r2SCAN+rVV10 predicts that non-crystalline Ge27Sb25Se24S24 (remark: a learned potential made the glass) has a vibrational specific heat (harmonic, T = 500 K) of 0.318 J g⁻¹ K⁻¹ and a vibrational specific heat (harmonic, T = 600 K) of 0.320 J g⁻¹ K⁻¹.
r2SCAN+rVV10 predicts that non-crystalline 81SiO2-12.5Li2O-6.5Y2O3 (mol%) (remark: a learned potential made the glass) has a vibrational specific heat (harmonic, T = 500 K) of 0.938 J g⁻¹ K⁻¹ and a vibrational specific heat (harmonic, T = 600 K) of 0.993 J g⁻¹ K⁻¹.
r2SCAN+rVV10 predicts that non-crystalline 90SiO2·10MgO (remark: a learned potential made the glass) has a vibrational specific heat (harmonic, T = 500 K) of 0.979 J g⁻¹ K⁻¹ and a vibrational specific heat (harmonic, T = 600 K) of 1.04 J g⁻¹ K⁻¹.
r2SCAN meta-GGA predicts that amorphous Zr67Ni26Al7 (remark: a learned potential made the glass) has a vibrational specific heat (harmonic, T = 100 K) of 0.221 J g⁻¹ K⁻¹, a vibrational specific heat (harmonic, T = 150 K) of 0.266 J g⁻¹ K⁻¹, a vibrational specific heat (harmonic, T = 200 K) of 0.287 J g⁻¹ K⁻¹, a vibrational specific heat (harmonic, T = 250 K) of 0.298 J g⁻¹ K⁻¹, a vibrational specific heat (harmonic, T = 300 K) of 0.304 J g⁻¹ K⁻¹ and a vibrational specific heat (harmonic, T = 400 K) of 0.310 J g⁻¹ K⁻¹.
r2SCAN+rVV10 predicts that amorphous Hf76Sc14Ta10 oxide (remark: a learned potential made the glass) has a vibrational specific heat (harmonic, T = 100 K) of 0.122 J g⁻¹ K⁻¹, a vibrational specific heat (harmonic, T = 150 K) of 0.183 J g⁻¹ K⁻¹, a vibrational specific heat (harmonic, T = 200 K) of 0.231 J g⁻¹ K⁻¹, a vibrational specific heat (harmonic, T = 250 K) of 0.266 J g⁻¹ K⁻¹, a vibrational specific heat (harmonic, T = 300 K) of 0.293 J g⁻¹ K⁻¹ and a vibrational specific heat (harmonic, T = 400 K) of 0.326 J g⁻¹ K⁻¹.
r2SCAN+rVV10 predicts that non-crystalline 90.7HfO2·9.3Lu2O3 (remark: a learned potential made the glass) has a vibrational specific heat (harmonic, T = 500 K) of 0.313 J g⁻¹ K⁻¹ and a vibrational specific heat (harmonic, T = 600 K) of 0.323 J g⁻¹ K⁻¹.
r2SCAN+rVV10 gives non-crystalline 68.1In2O3·18.5SnO2·13.4ZnO (remark: a learned potential made the glass) a vibrational specific heat (harmonic, T = 500 K) of 0.422 J g⁻¹ K⁻¹ and a vibrational specific heat (harmonic, T = 600 K) of 0.434 J g⁻¹ K⁻¹.
r2SCAN+rVV10 gives non-crystalline 85.7GeO2-10.3Nb2O5-4Bi2O3 (mol%) (remark: a learned potential made the glass; the cells have voids) a vibrational specific heat (harmonic, T = 500 K) of 0.556 J g⁻¹ K⁻¹ and a vibrational specific heat (harmonic, T = 600 K) of 0.579 J g⁻¹ K⁻¹.
r2SCAN+rVV10 gives non-crystalline 43.9La2O3-56.1ZrO2 (mol%) (remark: a learned potential made the glass) a vibrational specific heat (harmonic, T = 500 K) of 0.421 J g⁻¹ K⁻¹ and a vibrational specific heat (harmonic, T = 600 K) of 0.431 J g⁻¹ K⁻¹.
r2SCAN meta-GGA predicts that a-Co80Nb20 (remark: a learned potential made the glass) has a vibrational specific heat (harmonic, T = 500 K) of 0.369 J g⁻¹ K⁻¹ and a vibrational specific heat (harmonic, T = 600 K) of 0.372 J g⁻¹ K⁻¹.
r2SCAN+rVV10 gives non-crystalline Hf0.78La0.22O0.868N0.682 (remark: a learned potential made the glass) a vibrational specific heat (harmonic, T = 100 K) of 0.120 J g⁻¹ K⁻¹, a vibrational specific heat (harmonic, T = 150 K) of 0.169 J g⁻¹ K⁻¹, a vibrational specific heat (harmonic, T = 200 K) of 0.207 J g⁻¹ K⁻¹, a vibrational specific heat (harmonic, T = 250 K) of 0.235 J g⁻¹ K⁻¹, a vibrational specific heat (harmonic, T = 300 K) of 0.256 J g⁻¹ K⁻¹ and a vibrational specific heat (harmonic, T = 400 K) of 0.282 J g⁻¹ K⁻¹.
r2SCAN+rVV10 predicts that non-crystalline Ge35Te34S31 (remark: a learned potential made the glass) has a vibrational specific heat (harmonic, T = 500 K) of 0.308 J g⁻¹ K⁻¹ and a vibrational specific heat (harmonic, T = 600 K) of 0.311 J g⁻¹ K⁻¹.
r2SCAN meta-GGA predicts that a-Ni50Ta50 (remark: a learned potential made the glass; some cells are partly ordered) has a vibrational specific heat (harmonic, T = 500 K) of 0.204 J g⁻¹ K⁻¹ and a vibrational specific heat (harmonic, T = 600 K) of 0.205 J g⁻¹ K⁻¹.
r2SCAN meta-GGA gives non-crystalline Cu58Si28P14 (remark: a learned potential made the glass) a vibrational specific heat (harmonic, T = 500 K) of 0.491 J g⁻¹ K⁻¹ and a vibrational specific heat (harmonic, T = 600 K) of 0.496 J g⁻¹ K⁻¹.
r2SCAN+rVV10 predicts that amorphous Si72Y28 oxynitride with 10% N (remark: a learned potential made the glass) has a vibrational specific heat (harmonic, T = 500 K) of 0.769 J g⁻¹ K⁻¹ and a vibrational specific heat (harmonic, T = 600 K) of 0.813 J g⁻¹ K⁻¹.
r2SCAN+rVV10 predicts that amorphous Si51Li33B16 oxide (remark: a learned potential made the glass) has a vibrational specific heat (harmonic, T = 100 K) of 0.317 J g⁻¹ K⁻¹, a vibrational specific heat (harmonic, T = 150 K) of 0.501 J g⁻¹ K⁻¹, a vibrational specific heat (harmonic, T = 200 K) of 0.656 J g⁻¹ K⁻¹, a vibrational specific heat (harmonic, T = 250 K) of 0.784 J g⁻¹ K⁻¹, a vibrational specific heat (harmonic, T = 300 K) of 0.891 J g⁻¹ K⁻¹ and a vibrational specific heat (harmonic, T = 400 K) of 1.05 J g⁻¹ K⁻¹.